1. alpha-TiBr3: PBE+D3(BJ) magnetization M 0.25 μB per atom
2. MgAl2 [#164], (0001) face, film 14.3 angstroms in thickness: DFT-LDA calculated electronic band gap 0.00 eV
3. R8 Ge [R-3], (11-20) surface, 12.5 Å film, hydrogen-capped: DFT-LDA electron affinity χ 4.29 eV
4. TiAl3C3 [P63/mmc], As substituting for C (3-fold site), 1 in 18: DFT-LDA DOS within ~0.4 eV of E_F 0.242 states/eV per atom